According to PBEsol with a finer k-mesh on r2SCAN+rVV10 geometries, a shorted MIM capacitor with a wurtzite Al0.67Sc0.33N(0001) dielectric and Al(111) electrodes (8 cation planes thick, ordered alloy with zigzag chains of the rarer cation, fcc Al strained to fit the film, abrupt single-domain model, with 1/3 N removed for each outermost cation at its top interface, at the top electrode) (remark: the same calculation in r2SCAN+rVV10 missed its lab check; an electrode reconstructed; includes any change in the interface's bonding) has a change in electron Schottky barrier height on polarization reversal (P away from minus toward the electrode) of 0.22 eV.